Ag2ZnSiS2Se2 [Fmm2] / EV93 / electron effective mass 0.20 m_e
Cu2SiS2Te [Imm2] / PBEsol / electron effective mass 0.27 m_e
RbBrF2 [R-3m] / PBEsol / electron effective mass 1.08 m_e
PbWO4 [Cmcm] / HSE06 (remark: doubtful) / electron effective mass 0.63 m_e
Sc4SSe3Te2 [R3m] / r2SCAN+D3(BJ) / electron effective mass 0.71 m_e
YGaI4 [C2/m] / r2SCAN+rVV10 (remark: doubtful) / electron effective mass 0.88 m_e
GaAl3P3Sb [Amm2] / PBEsol / electron effective mass 0.30 m_e
MgCdZn2S4 [Amm2] / LDA / electron effective mass 0.18 m_e
PbMgCd2TeSSe2 [P1] / r2SCAN+rVV10 / electron effective mass 0.31 m_e
CaMgSn2O6 [Imm2] / LDA / electron effective mass 0.31 m_e
KAlSbH [R3m] / PBEsol+D4 / electron effective mass 0.38 m_e
Al2B2P3Sb [R3m] / r2SCAN / electron effective mass 0.36 m_e
In4TeSe2S [Cm] / r2SCAN+rVV10 / electron effective mass 0.13 m_e
Mg2Hg2ZnS5 [Cm] / r2SCAN / electron effective mass 0.20 m_e
Zn4Se2STe [Pm] / r2SCAN+rVV10 / electron effective mass 0.31 m_e
Sc2InAlN4 [P2/m] / LDA / electron effective mass 0.48 m_e
Al2SiS [I-42d] / r2SCAN / electron effective mass 0.34 m_e
ScAuS2 [P3m1] / vdW-DF3-opt1 (remark: doubtful) / electron effective mass 0.28 m_e
Lu2GeMoO8 [I-4] / HSE06 / electron effective mass 2.90 m_e
Ca3SeO6 [R-3] / TM / electron effective mass 0.61 m_e
Sc2Ga3AlN6 [Cmmm] / EV93 / electron effective mass 0.27 m_e
Al7N3Sb4 [R3] / PBEsol (remark: doubtful) / electron effective mass 0.11 m_e
Hf4TiS6Se4 [P3m1] / r2SCAN+D3(BJ)-ATM (remark: doubtful) / electron effective mass 1.12 m_e
Ba2Bi2O2Te3 [C2/m] / HLE16 (remark: doubtful) / electron effective mass 0.41 m_e